{"compound": "Cd2ZnSe2S", "space_group": "Cmc21", "method": "HSE06+D3", "net magnetic moment μ [Bohr magnetons per atom]": 0.00}
{"compound": "orthorhombic TiGdNaO₄", "space_group": "Pbcm, No. 57", "method": "r²SCAN", "enthalpy of formation [eV/atom]": -3.22}